Crystal & Space group & Case & Method & Strain energy [meV/atom] & Uniaxial stress (+ tensile, − compressive) [GPa] \\
\hline
antiperovskite InTi3N & - & under uniaxial strain of +4.5% in the [001] direction, other dimensions fixed & MACE-MPA-0 (machine-learned potential) & 17.53 & 8.117 \\
monoclinic Ga4SrO7 & C2/c, #15 & +1.6% uniaxial strain parallel to [001] & r²SCAN+D4 & 1.630 & 2.337 \\